Computed values

MEAM (force field) run on PtCu5 in C2/m, +1% uniaxial strain along [001] finished: mean atomic volume = 12 Å^3/atom
PBEsol run on Cs1 Sc1 Se1 Te1 in Pmm2, no. 25 (remark: doubtful) finished: directionally averaged hole effective mass (harmonic mean) = 0.772 m_e